Calculated properties

Formula & Space group & Method & Result \\
\hline
rhombohedral BaRh$_{12}$Si$_6$ & R$\bar{3}$m, rhombohedral & DFT (r2SCAN) & plasma frequency ω$_p$ 3.08 eV; rms Fermi velocity ⟨v_F²⟩^(1/2) 3.30 ×10⁵ m/s; bulk resistivity × electron mean free path 18.6 ×10⁻¹⁶ Ω m²; lowest plasma frequency ω$_p$ 3.04 eV; highest plasma frequency ω$_p$ in any direction 3.17 eV; ρ × λ (best axis) 18.0 ×10⁻¹⁶ Ω m² \\
tetragonal YCuAsO & P4/nmm, tetragonal & DFT (r2SCAN) & interband ε$_2$ at 3 eV 3.1; interband ε$_2$ at 5 eV 8.1 \\
cubic HfTaCr$_4$ & F$\bar{4}$3m, cubic & DFT (r2SCAN) & abs. cross section per particle volume (small sphere in water, 400–700 nm) 8.5 μm²/μm³; abs. cross section per particle volume (small sphere in water, 700–1350 nm) 2.2 μm²/μm³ \\
hexagonal YCdIn & P6$_3$mc, hexagonal & DFT (r2SCAN) & width of the photon-energy range with hyperbolic dispersion 0.00 eV; mean imaginary part of the interband dielectric function from 800 to 2500 nm 22 \\